DFT results

crystal	system	theory	remark	E − ⟨E⟩ over O sites at q = +1 [eV]
H interstitial defect in a-In-Ga-Sn-Zn-O (In:Ga:Sn:Zn = 2:1:1:2 at.)	mean over O sites with Ga1Sn1Zn1 coordination	r²SCAN	a learned potential made the glass; not checked against measurements	0.05
interstitial H in amorphous In-Sn-Zn oxide (In:Sn:Zn = 1:1:1)	mean over O sites bonded to 1 In + 1 Sn + 2 Zn	r²SCAN	a learned potential made the glass; not checked against measurements	-0.08